Task: estimate the r2SCAN+rVV10 result for RuO4 on a Si(100)-(2×1) slab whose dimer atoms each carry one F (associative (non-dissociative) adsorption at 0.85 nm⁻²) (remark: at best metastable, as a reacted form is lower in r2SCAN+rVV10).
Answer: shortest adsorbate-surface Ru(ads)···F(surf) contact (non-bonded) 2.96 angstrom and largest change in d(Ru–O) from the free to the adsorbed molecule 0.025 angstrom